| formula | symmetry | functional | V/N [Å3/atom] |
|---|---|---|---|
| PbLa3BiO4(SO4)S2 | Cc | r2SCAN | 18.3 |